Within r2SCAN, HfNiGa2 in I4mm is found to have a bulk modulus of 150 GPa.
Within r2SCAN, Y2Cu2Te in P-6m2 is found to have a bulk modulus of 75 GPa.
Nb2CoRh5 in Amm2 was studied in r2SCAN, where its bulk modulus equals 255 GPa.
NdBC in P2_12_12_1 was studied in r2SCAN, where its bulk modulus equals 114 GPa.
Within r2SCAN+rVV10, Ba2SnSbAs in P2_1/m is found to have a bulk modulus of 31 GPa.
Within r2SCAN, La2NiAl10 in I4/mmm is found to have a bulk modulus of 81 GPa.
C10H16Cl4Se in C2/c was studied in r2SCAN+rVV10, where its bulk modulus equals 13 GPa.
CsPO2F2 in Pnma was studied in r2SCAN, where its bulk modulus equals 16 GPa.
Within r2SCAN+U, Mg3VO4 in P2/c is found to have a bulk modulus of 171 GPa.
CaPd4P2 in Cmmm was studied in r2SCAN, where its bulk modulus equals 134 GPa.
Within r2SCAN, HfRh2P2 in P-3m1 is found to have a bulk modulus of 192 GPa.
Within r2SCAN, Dy3Sc2S7 in C2/m is found to have a bulk modulus of 88 GPa.